compound & symmetry & method & remark & shortest interatomic contact [Å] \\
\hline
W$_{5}$Mo$_{4}$ & C2/m, monoclinic & DFT (r2SCAN) & - & 2.734 \\
Cd$_{5}$STe$_{4}$ & Cm, monoclinic & hybrid DFT (HSE06) & - & 2.563 \\
BaZnP & C2/m, monoclinic & DFT (r2SCAN) & - & 2.398 \\
Ta$_{2}$Nb$_{7}$ & C2/m, monoclinic & DFT (r2SCAN) & - & 2.826 \\
Ti$_{2}$WCu$_{4}$Al & P2$_{1}$/m, monoclinic & DFT (r2SCAN) & - & 2.498 \\
Ca$_{2}$Ti$_{2}$SnO$_{8}$ & C2/m, monoclinic & hybrid DFT (HSE06) & - & 1.886 \\
CaLaCuTe$_{3}$ & P2$_{1}$/m, monoclinic & hybrid DFT (HSE06) & - & 2.683 \\
wolframite InNbO$_{4}$ & - & DFT (PBEsol) & - & 1.875 \\
Zr$_{2}$N$_{2}$O & C2/m, monoclinic & DFT (r2SCAN) & - & 2.071 \\
Nb$_{10}$C$_{7}$ & C2/m, monoclinic & DFT (PBEsol) & - & 2.102 \\
Tl2ReCl2Br4 & C2/m & hybrid DFT (HSE06) & not the ground state & 2.350 \\
Ti2Te3 & C2/m & DFT (r2SCAN) & - & 2.727 \\